Calculations on ReZrN$_{3}$ [Cmcm] with r2SCAN yield a modulus of rigidity (G) of 148 GPa and an elastic modulus (E) of 382 GPa. With r2SCAN, we obtain for the (100) facet of Al$_{3}$Lu$_{2}$La$_{3}$O$_{12}$ [Ia-3d] a surface energy σ of 1.48 J/m². With r2SCAN, we obtain for Sr5Si2N6 [C2/m] a ΔH$_{f}$ of -1.15 eV atom⁻¹. Calculations on Hf$_{2}$SrO$_{5}$ [Amm2] with r²SCAN, at 0 K, by one route yield a P$_{s}$ of 7.9 μC/cm². Calculations on Al$_{3}$BC [R3m] with r2SCAN yield a B$_{0}$ of 150 GPa. With PBEsol, we obtain for SnLa$_{3}$N [Pm-3m] a mean surface energy of the equilibrium morphology of 0.98 J/m², a largest {hkl} Wulff area fraction of 42 %, a flatness of the Wulff polyhedron of 1, a crystal elongation from the Wulff construction of 1, a sphericity (Wulff construction) of 0.96 and a 5 nm particle formation energy of -0.865 eV atom⁻¹. With HSE06, we obtain for HgSbTeF$_{7}$ [P-1] a calculated minimum direct band gap of 2.76 eV and a bandgap calculated with spin–orbit coupling (SOC) of 1.93 eV. With r2SCAN, we obtain for C-type Y$_{2}$O$_{3}$ a crystal density of 5.02 g cm⁻³, an E$_{compound}$ − E$_{competing}$ phases of -550 meV/atom and a crystal binding energy relative to isolated atoms of 7.22 eV atom⁻¹. Experiment gives it a density of 5.05 g/cm³ (293 K) and a cohesive energy of 7.2726 eV per atom (cubic, 0 K). With r²SCAN+U, we obtain for double perovskite MoNiSr$_{2}$O$_{6}$ [I4/m] a crystal elongation from the Wulff construction of 1.05, a flatness of the Wulff polyhedron of 1, a mean surface energy of the equilibrium morphology of 1.17 J/m² and a 5 nm particle formation energy of -2.382 eV atom⁻¹. With r2SCAN, we obtain for Ti5Fe4In2 [Cmmm] a mean surface energy of the equilibrium morphology of 1.26 J/m², a largest {hkl} Wulff area fraction of 51 %, a flatness of the Wulff polyhedron of 2.16, a crystal elongation from the Wulff construction of 1.05, a sphericity (Wulff construction) of 0.82 and a 5 nm particle formation energy of -0.002 eV atom⁻¹. With r²SCAN+rVV10, we obtain for V$_{2}$O$_{5}$ [P4/nmm] an E$_{ST}$ (electron) of 0.04 eV and an electron polaron level depth (E$_{CBM}$ − ε$_{pol}$) of 0.77 eV. Calculations on HfNa$_{2}$O$_{3}$ [C2/m] with r²SCAN+rVV10 yield a modulus of rigidity (G) of 65 GPa and an elastic modulus (E) of 160 GPa. Calculations on the (100) surface of LiNi2O4 [Fd-3m] with r2SCAN (remark: perhaps lowered by a distortion) yield a surface energy σ of 0.95 J/m². Calculations on La3OsSbSiO2Br [P4/nmm] with r²SCAN+rVV10 yield a ΔH$_{f}$ of -2.31 eV atom⁻¹. With r2SCAN, we obtain for Hf$_{7}$PdO$_{16}$ [Cc] a crystal density of 9.97 g cm⁻³, an E$_{compound}$ − E$_{competing}$ phases of 62 meV/atom and a crystal binding energy relative to isolated atoms of 7.24 eV atom⁻¹. Calculations on W7TcSi2 [Pmma] with r2SCAN yield a DOS at E$_{F}$ of 0.42 per eV per atom. With r2SCAN, we obtain for NaTa2N3 [R3m] a calculated band-gap energy of 0.00 eV. With r²SCAN+U, we obtain for Fe$_{7}$O$_{9}$F$_{3}$ [R3] a B$_{0}$ of 144 GPa. Calculations on the (010) facet of Cu$_{2}$Pt$_{3}$Li$_{2}$ [Ibam] with r2SCAN yield a surface energy σ of 1.22 J/m². Calculations on AcRbSiO$_{4}$ [Pnma] with HSE06 yield a calculated band-gap energy of 6.44 eV. Calculations on the (0001) facet of K$_{3}$CsSeS [R-3m] with r2SCAN yield a VBM depth below vacuum (semi-local functional) of 2.38 eV and a semilocal EA of -0.03 eV. With HSE06, we obtain for TlLa11Nb4O28 [Pm] a V/N of 15.0 Å^3/atom. With r²SCAN+rVV10, we obtain for TlNbO3 [P21/c] a modulus of rigidity (G) of 29 GPa and an elastic modulus (E) of 73 GPa. With r2SCAN, we obtain for Al$_{2}$HgLi$_{2}$S$_{5}$ [C2] a B$_{0}$ of 51 GPa.